Computed values

## low-density a-InGaZnO$_4$ (ρ = 5.53 g/cm³), O atom (bonded to 2 In and 1 Ga at 1.85 to 2.06 Å), sample 5, generated by quenching, no defect introduced
HSE06 on r2SCAN geometries results
remark: such values missed their lab check; a learned potential made the glass
¹⁷O C_Q: 4.43 MHz

## monoclinic (P21/c) Hf0.5Zr0.5O2 with Co on 6.25% of the cation sites and compensating vacancies on 3.12% of the O sites, stress-free, one quasi-random Hf15Zr15Co2O62 cell
DFT-LDA results
remark: not checked against measurements
smallest of the three pseudocubic lattice parameters: 5.076 Å
second-longest pseudocubic lattice parameter: 5.132 Å
longest pseudocubic lattice constant: 5.235 Å

## HfSiO4 in I41/amd, N on O's site next to interstitial H, charge +2, C1 symmetry, local vibrational mode: the 3rd highest of 4, an asymmetric O-N-Si stretch, in a phonon gap
RPBE at r2SCAN's lattice results
remark: its lab check passed, but had no case like this
harmonic vibrational frequency: 821 cm-1

## C interstitial near SiO$_2$ on polar-face 4H-SiC, 3.3 Å into the amorphous SiO2 from interface 1, the Si face, (0001), of 4H-SiC against SiO2, bonded to 1 O + 1 Si at charge +2, bonded to 1 O + 2 Si at charge -2
HISS results
remark: one site in one model; includes a wider rearrangement of the stack; the same calculation in HSE06 missed its lab check
thermodynamic transition level ε(+2/+1) relative to the 4H-SiC valence band maximum: 0.45 eV
thermodynamic transition level ε(+1/0) relative to the 4H-SiC valence band maximum: 0.94 eV
thermodynamic transition level ε(0/-1) relative to the 4H-SiC valence band maximum: 3.05 eV